Calculations on Mg3Pd4Zn2 (P-3m1) with PET-MAD-S 1.6 (machine-learned potential) yield a ΔHf of -0.61 eV atom⁻¹.